We ran r2SCAN+U on monoclinic Cu5Al3Cr2O10 [C2/m] and found that its net spin moment is 0.00 μB per atom. When rhombohedral FeMoO3 [R-3] (start: HSE06) is calculated with spin-polarised G0W0 from HSE06 (with r2SCAN+U's spin-orbit coupling added), the QP band gap Eg (G0W0/HSE06, with SOC) is 1.30 eV, the conduction band edge spin splitting (HSE06+G0W0 with SOC) is 0.82 eV and the HSE06+G0W0+SOC energy of the lowest empty d level relative to the conduction band minimum is 0.00 eV. When rhombohedral Mo2O3 [R-3c] is calculated with HSE06, the site magnetic moment (max.) is 1.07 μB and the magnetization is 0.00 T. We ran r2SCAN+U on monoclinic CaMnAl2O6 [P2_1/c] and found that its formation energy ΔEcp relative to the most competing phases is 18 meV per atom. We ran r2SCAN on Nb6Mn6GeSi5 [P-62m] and found that its mass per unit volume is 6.97 g/cm³, its formation energy ΔEcp relative to the most competing phases is 17 meV per atom, its cohesive energy is 5.30 eV atom⁻¹ and its N(EF) is 0.48 per eV per atom. We ran spin-polarised G0W0 from HSE06 on monoclinic Ni2FeAlV2O8 [C2/m] (start: HSE06) and found that its E(lowest unoccupied d) − E_CBM (G₀W₀/HSE06) is 0.00 eV. We ran r2SCAN on triclinic InB [P-1] and found that its formation energy per atom is 0.04 eV atom⁻¹. We ran r2SCAN on the (001) face of monoclinic CuV4O10 [C2/m] and found that its work function Φ is 5.19 eV. We ran PBEsol+DMFT at 600 K with U = 5 eV and a fixed double counting on tetragonal CaNi2H2 [I4/mmm] (u: 5.0, double counting: fixed, bands: pbesol, kelvin: 600) and found that its share of the density of states projected onto magnetic ions at the poorer gap edge in dynamical mean-field theory (0 if there is no gap or a wide band sets it) is 0.00 %. When BiPO4 (phase not stated) is measured, the optical gap is 4.2 eV (Tauc-type extrapolation, hydrothermal powder, UV-Vis diffuse reflectance). We ran HSE06 on BiPO4 [I41/a] and found that its calculated energy band gap is 5.04 eV. When the (0001) surface of K16LiV8Mn7H48 [P-3m1] is calculated with r2SCAN+rVV10, the surface energy γ is 0.58 J/m2. When CuZn2O3 [C2/c] is calculated with r2SCAN, the atomic volume is 11.1 Å³/atom. We ran HSE06 on orthorhombic BaAu2SiS4 [I222] and found that its calculated lowest direct bandgap is 2.31 eV. When monoclinic BeAl2GeN4 [Pc] is calculated with HSE06, the calculated lowest direct bandgap is 5.36 eV, the mass per unit volume is 4.07 g/cm³ and the formation energy ΔEcp relative to the most competing phases is 18 meV per atom. We ran PBEsol on orthorhombic Be2As2O7 [Cmmm] and found that its calculated lowest direct bandgap is 1.42 eV. When monoclinic SnSi5 [P2_1/m] is calculated with r2SCAN, the atomic volume is 22.0 Å³/atom.